Simulation summary

- Ru self-diffusion in bulk Ru: r2SCAN meta-GGA (remark: this method missed its lab check) migration barrier of the Ru vacancy 2.38 eV, migration barrier of the Ru self-interstitial 0.00 eV